Calculated properties

When NbRuBi intermetallic (F-43m) is calculated with LDA, the ΔHf is -0.1 eV atom⁻¹.

When the zirconium vanadium nitride Zr2VN3 (Amm2) is calculated with PBEsol, the density is 7.019 g/cm3, the average nearest-neighbour interatomic distance is 2.192 Å, the lattice parameter along the a axis is 2.821 Å, the length of lattice vector b is 2.992 Å, the unit-cell parameter c is 15.44 Å and the average Zr-site bond length (6 nearest neighbors) is 2.260 Å.

When the magnesium vanadium tantalum nitride Mg2VTaN4 (P2/m) is calculated with r2SCAN, the near-Fermi-level density of states (DOS, window half-width ≈ 0.2 eV) is 0.249 states/eV per atom, the spin polarisation in the vicinity of the Fermi level is 71.56 % and the largest atomic spin magnetic moment is 1.448 μB.

When Ba2Y2LiAg3 intermetallic (I4mm) (-1.5% uniaxial deformation along [001]) is calculated with r2SCAN, the lowest ω_opt(Γ) (< 0 if imaginary) is 45.98 cm⁻¹.